Simulation summary

DD-PBE0 on HSE06 geometries gives Cl on C's site next to interstitial F in 4H-SiC (space group P63mc) (4H polytype, charge +1, spin 1/2, on the hexagonal site of C, about C1 symmetry, nucleus: Si with 3 C at 1.83 to 1.84 Å, 1 Cl at 2.55 Å and 1 Si at 2.63 Å, with the most spin) (remark: the isotropic part lacks core polarization) an isotropic ²⁹Si hyperfine coupling a of -90.8 MHz and an axial ²⁹Si hyperfine coupling b (A∥ = a + 2b) of -43.1 MHz. DD-PBE0 on HSE06 geometries predicts that the Ag<sub>Si</sub>–H<sub>i</sub> pair in Si (charge 0, spin 1, about C3v symmetry, nucleus: Si with 3 Si at 2.32 to 2.33 Å and 1 Ag at 2.44 Å, with the most spin, mean of 3 alike) (remark: not fully relaxed; the isotropic part lacks core polarization) has an isotropic ²⁹Si hyperfine coupling a of -35.7 MHz and an axial ²⁹Si hyperfine coupling b (A∥ = a + 2b) of -17.1 MHz.